Simulation summary

Ir2NiCr [Pmmm] by r2SCAN meta-GGA => plasma frequency 5.03 eV, Fermi velocity v_F (rms) 3.38 ×10⁵ m/s, ρλ 7.18 ×10⁻¹⁶ Ω m², ω_p,min 4.30 eV, Drude plasma energy (maximum over directions) 5.67 eV, best-axis ρλ 5.93 ×10⁻¹⁶ Ω m²
SnGaPd4La2 [P-3m1] by r2SCAN meta-GGA => plasma frequency 4.61 eV, Fermi velocity v_F (rms) 5.58 ×10⁵ m/s, ρλ 14.1 ×10⁻¹⁶ Ω m², ω_p,min 2.67 eV, Drude plasma energy (maximum over directions) 5.32 eV, best-axis ρλ 11.0 ×10⁻¹⁶ Ω m²
NiV3P4 [Pm] by r2SCAN meta-GGA => plasma frequency 1.81 eV, Fermi velocity v_F (rms) 2.24 ×10⁵ m/s, ρλ 35.6 ×10⁻¹⁶ Ω m², ω_p,min 1.68 eV, Drude plasma energy (maximum over directions) 1.98 eV, best-axis ρλ 31.4 ×10⁻¹⁶ Ω m²
AlGa5Mg6 [Immm] by r2SCAN meta-GGA => plasma frequency 8.18 eV, Fermi velocity v_F (rms) 12.2 ×10⁵ m/s, ρλ 9.54 ×10⁻¹⁶ Ω m², ω_p,min 7.43 eV, Drude plasma energy (maximum over directions) 8.69 eV, best-axis ρλ 8.58 ×10⁻¹⁶ Ω m²
Sr3AuGe3 [C2/m] by r2SCAN meta-GGA => plasma frequency 2.19 eV, Fermi velocity v_F (rms) 4.06 ×10⁵ m/s, ρλ 45.0 ×10⁻¹⁶ Ω m², ω_p,min 1.00 eV, Drude plasma energy (maximum over directions) 3.14 eV, best-axis ρλ 25.1 ×10⁻¹⁶ Ω m²
TaTi3C2N2 [R-3m] by r2SCAN meta-GGA => plasma frequency 6.39 eV, Fermi velocity v_F (rms) 6.65 ×10⁵ m/s, ρλ 8.44 ×10⁻¹⁶ Ω m², ω_p,min 6.37 eV, Drude plasma energy (maximum over directions) 6.40 eV, best-axis ρλ 8.42 ×10⁻¹⁶ Ω m²
cubic perovskite lead manganite by r2SCAN+U => plasma frequency 3.26 eV, Fermi velocity v_F (rms) 3.73 ×10⁵ m/s, ρλ 19.5 ×10⁻¹⁶ Ω m², charge-current spin polarization P_j 94 %
Ru12Mg2P7 [P-6] by r2SCAN meta-GGA => plasma frequency 0.99 eV, Fermi velocity v_F (rms) 1.14 ×10⁵ m/s, ρλ 61.2 ×10⁻¹⁶ Ω m², ω_p,min 0.87 eV, Drude plasma energy (maximum over directions) 1.20 eV, best-axis ρλ 40.7 ×10⁻¹⁶ Ω m²
ZnAgLaCa [F-43m] by r2SCAN meta-GGA => plasma frequency 3.84 eV, Fermi velocity v_F (rms) 4.81 ×10⁵ m/s, ρλ 17.1 ×10⁻¹⁶ Ω m²
La3Pd2Pt7 [R-3m] by r2SCAN meta-GGA => plasma frequency 2.93 eV, Fermi velocity v_F (rms) 3.06 ×10⁵ m/s, ρλ 19.3 ×10⁻¹⁶ Ω m², ω_p,min 2.17 eV, Drude plasma energy (maximum over directions) 3.24 eV, best-axis ρλ 16.5 ×10⁻¹⁶ Ω m²
Zn3Fe [P6_3/mmc] by r2SCAN meta-GGA => plasma frequency 3.12 eV, Fermi velocity v_F (rms) 3.97 ×10⁵ m/s, ρλ 25.2 ×10⁻¹⁶ Ω m², ω_p,min 2.55 eV, Drude plasma energy (maximum over directions) 3.36 eV, best-axis ρλ 22.6 ×10⁻¹⁶ Ω m²
BaCu4As2 [R-3m] by r2SCAN meta-GGA => plasma frequency 2.88 eV, Fermi velocity v_F (rms) 5.27 ×10⁵ m/s, ρλ 33.4 ×10⁻¹⁶ Ω m², ω_p,min 2.63 eV, Drude plasma energy (maximum over directions) 2.99 eV, best-axis ρλ 30.0 ×10⁻¹⁶ Ω m²
Ir2CrMo [Pmm2] by r2SCAN meta-GGA => plasma frequency 4.69 eV, Fermi velocity v_F (rms) 4.60 ×10⁵ m/s, ρλ 11.1 ×10⁻¹⁶ Ω m², ω_p,min 3.15 eV, Drude plasma energy (maximum over directions) 5.37 eV, best-axis ρλ 8.21 ×10⁻¹⁶ Ω m²
PuCeH4 [P4/mmm] by r2SCAN meta-GGA => plasma frequency 0.74 eV, Fermi velocity v_F (rms) 1.40 ×10⁵ m/s, ρλ 163 ×10⁻¹⁶ Ω m², ω_p,min 0.70 eV, Drude plasma energy (maximum over directions) 0.76 eV, best-axis ρλ 160 ×10⁻¹⁶ Ω m²
Zn2Tb [Imma] by r2SCAN meta-GGA => plasma frequency 4.16 eV, Fermi velocity v_F (rms) 4.81 ×10⁵ m/s, ρλ 14.5 ×10⁻¹⁶ Ω m², ω_p,min 3.73 eV, Drude plasma energy (maximum over directions) 4.72 eV, best-axis ρλ 12.7 ×10⁻¹⁶ Ω m²
Pt2Ni2GeSi [P4mm] by r2SCAN meta-GGA => plasma frequency 3.65 eV, Fermi velocity v_F (rms) 7.68 ×10⁵ m/s, ρλ 28.8 ×10⁻¹⁶ Ω m², ω_p,min 3.27 eV, Drude plasma energy (maximum over directions) 3.82 eV, best-axis ρλ 26.7 ×10⁻¹⁶ Ω m²
U2SnN2 [I4/mmm] by r2SCAN meta-GGA => plasma frequency 2.95 eV, Fermi velocity v_F (rms) 2.71 ×10⁵ m/s, ρλ 23.3 ×10⁻¹⁶ Ω m², ω_p,min 1.09 eV, Drude plasma energy (maximum over directions) 3.53 eV, best-axis ρλ 17.6 ×10⁻¹⁶ Ω m²
Cu3MgSi2 [Immm] by r2SCAN meta-GGA => plasma frequency 5.53 eV, Fermi velocity v_F (rms) 7.71 ×10⁵ m/s, ρλ 12.8 ×10⁻¹⁶ Ω m², ω_p,min 4.95 eV, Drude plasma energy (maximum over directions) 6.43 eV, best-axis ρλ 9.62 ×10⁻¹⁶ Ω m²
Fe2Ni3Ir5 [C2/m] by r2SCAN meta-GGA => plasma frequency 2.82 eV, Fermi velocity v_F (rms) 2.31 ×10⁵ m/s, ρλ 15.8 ×10⁻¹⁶ Ω m², ω_p,min 2.49 eV, Drude plasma energy (maximum over directions) 3.26 eV, best-axis ρλ 11.8 ×10⁻¹⁶ Ω m²
Pt4RhHf [C2/m] by r2SCAN meta-GGA => plasma frequency 4.54 eV, Fermi velocity v_F (rms) 4.05 ×10⁵ m/s, ρλ 10.8 ×10⁻¹⁶ Ω m², ω_p,min 3.93 eV, Drude plasma energy (maximum over directions) 4.87 eV, best-axis ρλ 9.30 ×10⁻¹⁶ Ω m²
Al12Mg16La [R3m] by r2SCAN meta-GGA => plasma frequency 3.55 eV, Fermi velocity v_F (rms) 5.65 ×10⁵ m/s, ρλ 24.7 ×10⁻¹⁶ Ω m², ω_p,min 3.49 eV, Drude plasma energy (maximum over directions) 3.64 eV, best-axis ρλ 23.8 ×10⁻¹⁶ Ω m²
Zr3Hf4ScN8 [R-3m] by r2SCAN meta-GGA => plasma frequency 6.83 eV, Fermi velocity v_F (rms) 8.36 ×10⁵ m/s, ρλ 9.33 ×10⁻¹⁶ Ω m², ω_p,min 6.82 eV, Drude plasma energy (maximum over directions) 6.83 eV, best-axis ρλ 9.27 ×10⁻¹⁶ Ω m²
Zn9Ni2La [I4_1/amd] by r2SCAN meta-GGA => plasma frequency 3.01 eV, Fermi velocity v_F (rms) 2.89 ×10⁵ m/s, ρλ 17.8 ×10⁻¹⁶ Ω m², ω_p,min 2.89 eV, Drude plasma energy (maximum over directions) 3.07 eV, best-axis ρλ 17.3 ×10⁻¹⁶ Ω m²
PtRhRu2La6 [R3] by r2SCAN meta-GGA => plasma frequency 2.49 eV, Fermi velocity v_F (rms) 3.73 ×10⁵ m/s, ρλ 31.0 ×10⁻¹⁶ Ω m², ω_p,min 2.40 eV, Drude plasma energy (maximum over directions) 2.66 eV, best-axis ρλ 28.2 ×10⁻¹⁶ Ω m²